First-principles data

## Co<sub>4</sub>Ir<sub>2</sub>MoW [#38]
r2SCAN results
net magnetic moment μ: 0.46 μB per atom

## C<sub>8</sub>H<sub>6</sub>N<sub>2</sub>O<sub>2</sub>Se<sub>4</sub> [#2]
r2SCAN+D3(BJ) results
calculated lowest direct bandgap: 0.876 eV

## TaNbC2 [P-3m1], at 8 GPa
MACE-MPA-0 (machine-learned potential) results
atomic volume: 12.8 Å^3/atom

## GeI<sub>3</sub> [#148], lattice parameters set to SiI<sub>3</sub> values
optPBE-vdW results
calculated lowest direct bandgap: 1.629 eV